First-principles data

amorphous InGaZnO4 quenched at 270 K/ps, H atom (of a hydroxyl; nearest O at 0.975 and 2.25 Å; its O has Ga at 1.85 Å (which has 4 O), Zn at 1.99 Å (4 O)) at an O vacancy holding two H (charge +2; as one H on metal and a hydroxyl; the missing O was bonded to 1 In, 1 Ga and 2 Zn; nearest metals Ga at 1.8 Å, In at 2.1 Å, Zn at 2.4 Å, Zn at 2.5 Å and In at 3.5 Å) by HSE06 on r²SCAN geometries (remark: such values missed their lab check, which had only other elements; a learned potential made the glass) => ²H C_Q 0.268 MHz, electric field gradient asymmetry parameter 0.03
OH-terminated amorphous SiO2 (4.1 OH nm⁻²), band of the O-H stretch of weakly hydrogen-bonded OH bonded to Si (the higher in wavenumber of 2 such; one mode per cell) at the reacting site before the step O-H* + O-MoCl4* → (O)2MoCl3* + HCl (earlier: MoCl5 binds at O-H and loses Cl as HCl), A_cell = 1.5 nm² by rev-vdW-DF2 (remark: not checked against measurements; one small patch, and a learned potential made the glass) => out-of-plane IR intensity per cell 74 km/mol